Task: estimate the r²SCAN result for a dilute Ir solute in Ti4GaN2 (Cmcm).
Answer: solution energy of Ir on the Ga site -1.01 eV, Ga-site substitutional solution enthalpy of Ir at solute saturation 0.43 eV and change in supercell volume on replacing one gallium atom with iridium 0.7 Å^3